Calculated properties

AgBSe$_2$ [I$\bar{4}$2d] | r2SCANh | formation energy -0.16 eV/atom
SrLaMgNbO6 [Pc] | r²SCAN | volume 12.7 Å³/atom
TiTaN [P4/nmm], spin-orbit: if heavy | the bands' velocities (r2SCAN, with PBEsol's spin-orbit correction) | plasma energy in r2SCAN, with any correction for spin-orbit coupling 3.34 eV
Ga$_4$SnSb$_2$Se [I$\bar{4}$2m] | r2SCAN+rVV10 (remark: without LO-TO splitting) | highest zone-center phonon 237 cm-1
ZrTi$_2$ [P6/mmm], (21$\bar{3}$1) face | r²SCAN | surface energy 2.01 J/m2
TiIrSi [Pnma] | r²SCAN | volume 14.5 Å³/atom
BiCuMg30O32 [P4/mmm] | HSE06 | volume 9.6 Å³/atom
CsTlO2 [P63/mmc], temperature: 300 | Boltzmann equation in the hybrid HSE06 | mean lattice thermal conductivity at 300 K by the Boltzmann equation in HSE06 2.42 W/(m K) | lattice thermal conductivity in its worst direction at 300 K by the Boltzmann equation in HSE06 1.78 W/(m K) | ratio of the best direction's lattice thermal conductivity to the worst's at 300 K by the Boltzmann equation in HSE06 1.54 | mean width of the phonons, as a share of their frequency, at 300 K by the Boltzmann equation in HSE06 7.70 % | share of the lattice thermal conductivity that is tunnelling between modes at 300 K by the Boltzmann equation in HSE06 13.00 %